DFT results

chalcopyrite zinc silicon arsenide in I-42d, Nb<sub>Zn</sub>, 1 out of 10
functional: DFT-HSE06
cell length a: 5.655 Å
c: 10.94 Å
mean dopant–neighbour distance over the 4 closest atoms: 2.524 Å
volumetric strain based on volume per atom: 0.909 %